Computed values

## HfSnSiGeO8 [Imm2]
MACE-MPA-0 (machine-learned potential) results
average volume per atom: 10.7 Å³/atom

## GaAlN2 [P3m1]
revPBE results
remark: doubtful: it includes the strain energy of another functional's geometry
ΔH_f: -0.92 eV/atom